First-principles data

Q: What does PBEsol give for Zr3GeSi2N8 (Pm)?
A: The average distance d_avg from Zr to the 4 nearest atoms is 2.051 angstrom.

Q: What does PBE give for zirconium(IV) silicate (C2, No. 5)?
A: The average distance d_avg from Zr to the 4 nearest atoms is 1.950 angstrom.

Task: estimate the PBEsol result for ZrSiN2O (Cm, No. 8).
Answer: average distance d_avg from Zr to the 4 nearest atoms 2.065 angstrom